Calculated properties

crystal, symmetry, system, method, remark, "first (lowest) phonon-scattering resonance frequency, from phase shifts, whether sharp or broad [THz]"
β-Si3N4, P63/m, "P on Si's site, charge -3, P relaxed off the site, like an interstitial beside a vacancy", PBEsol (partly with r2SCAN force constants) + T-matrix, not checked against measurements; the defect's scattering is probably a little low; a charged defect's resonance can depend on the cell's size; this method makes the pure crystal's conductivity far too high, 4.4
4H-SiC, P63mc, "Ga on C's site, 4H polytype, hexagonal (h) C site, charge +2, 3 unpaired electrons", HSE06 (partly with r2SCAN force constants) + T-matrix, "not checked against measurements; the defect's scattering is probably a little low; a charged defect's resonance can depend on the cell's size; leaves out scattering by the defect's spin or reorientation; from a small supercell, whose images affect the defect strongly", 4.0
cubic BN, -, "nitrogen-site hydrogen, charge state 0, optimized geometry with off-center H", HSE06 (partly with r2SCAN force constants) + T-matrix, "not checked against measurements; from a small supercell, whose images affect the defect strongly; rough, as a distortion around the defect is nearly unstable", 10
zinc-blende GeSi, F-43m, "Cr on Si's site, ordered model, neutral, 2 unpaired electrons", r2SCAN + T-matrix, "not checked against measurements; leaves out scattering by the defect's spin or reorientation; the real, disordered material conducts heat much less well", 2.4
MgO, Fm-3m, "Ca on Mg's site, neutral", HSE06 (partly with r2SCAN force constants) + T-matrix, not checked against measurements, 11
cubic BAs, -, "interstitial iron atom, defect charge +1, spin magnetic moment 3 μB", HSE06 (partly with r2SCAN force constants) + T-matrix, "not checked against measurements; leaves out scattering by the defect's spin or reorientation; rough, as its electronic state depends on the k-points", 4.1